DFT results

crystal  functional  result
Ga<sub>2</sub>In<sub>2</sub>As<sub>3</sub>P at a strain of +1.4%  VASP (mBJ)  log₁₀ of the direct e-e-h Auger–Meitner coefficient C<sub>n</sub> -30.00 cm⁶/s; log₁₀ C<sub>p</sub> (direct Auger) -28.88 cm⁶/s; lower of the Γ–X and Γ–L valley separations 0.446 eV
Ga<sub>3</sub>InAs<sub>4</sub> at a strain of +1.4%  VASP (mBJ)  log₁₀ of the direct e-e-h Auger–Meitner coefficient C<sub>n</sub> -30.49 cm⁶/s; log₁₀ C<sub>p</sub> (direct Auger) -28.42 cm⁶/s; lower of the Γ–X and Γ–L valley separations 0.483 eV
Ga2AsSb  golden rule with model ε(q) on k·p from HSE with spin-orbit coupling, exact exchange interpolated by composition  log₁₀ of the direct e-e-h Auger–Meitner coefficient C<sub>n</sub> -31.12 cm⁶/s; log₁₀ C<sub>p</sub> (direct Auger) -28.12 cm⁶/s
GaIn<sub>3</sub>As<sub>4</sub> at a strain of −1%  golden rule with model ε(q) on k·p from HSE with spin-orbit coupling, exact exchange interpolated by composition  log₁₀ of the direct e-e-h Auger–Meitner coefficient C<sub>n</sub> -28.17 cm⁶/s
AlIn<sub>3</sub>As<sub>4</sub> at a strain of −1%  VASP (HSE06, coarse mesh)  log₁₀ of the direct e-e-h Auger–Meitner coefficient C<sub>n</sub> -28.25 cm⁶/s; lower of the Γ–X and Γ–L valley separations 0.767 eV
GaInAs<sub>2</sub> at a strain of −1.5%  VASP (mBJ)  log₁₀ of the direct e-e-h Auger–Meitner coefficient C<sub>n</sub> -29.77 cm⁶/s; log₁₀ C<sub>p</sub> (direct Auger) -28.06 cm⁶/s; lower of the Γ–X and Γ–L valley separations 0.474 eV
GaIn<sub>3</sub>Sb<sub>4</sub> at a strain of −1.5%  VASP (HSE06, coarse mesh)  log₁₀ of the direct e-e-h Auger–Meitner coefficient C<sub>n</sub> -26.58 cm⁶/s; log₁₀ C<sub>p</sub> (direct Auger) -26.25 cm⁶/s; lower of the Γ–X and Γ–L valley separations 0.201 eV
InSb at a strain of −2%  VASP (HSE06, coarse mesh)  log₁₀ of the direct e-e-h Auger–Meitner coefficient C<sub>n</sub> -26.38 cm⁶/s; log₁₀ C<sub>p</sub> (direct Auger) -26.00 cm⁶/s; lower of the Γ–X and Γ–L valley separations 0.600 eV